Formula	Space group	Case	lab value	Theory	Theoretical electronic band gap [eV]
AlCsO₂	I4̄2d, no. 122	same cell size and shape as RbAlO₂	-	mBEEF	6.01
Ni₂Lu₃O₆	I4/mmm, no. 139	same cell size and shape as La₃Ni₂O₆	-	HSE06	0.00
VNi	Pm3̄m, no. 221	same cell size and shape as MoV	-	HSEsol	0.00
monoclinic MoZnO₄	-	-	band gap = 3.22 eV (wolframite)	DD-r2SCANH	4.01